Crystal; Symmetry; Case; Functional; Remark; Result
zinc-blende InP; F-43m; interstitial Cl, in the lowest form on its migration path; GGA-PBEsol; the same calculation in r2SCAN missed its lab check; diagonal component of the isotropic elastic dipole tensor, P11 = P22 = P33 (charge state -1, EF at VBM, positive for lattice expansion) 9.8 eV
c-boron arsenide; -; Zn_i, ground-state configuration along the migration path; GGA-PBEsol; not checked against measurements; diagonal component of the isotropic elastic dipole tensor, P11 = P22 = P33 (charge state +2, EF at VBM, positive for lattice expansion) 14.2 eV